Computed values

Task: estimate the HSE06 hybrid DFT result for normal spinel MgAl2O4.
Answer: calculated direct band gap 7.218 eV and hole effective mass (harmonic mean over directions) 2.515 m_e

Task: estimate the SevenNet-l3i5 (machine-learned potential) result for HfZrGe2O8 (Pm, no. 6).
Answer: lowest zone-center optical phonon frequency (negative if imaginary) 68.49 cm^-1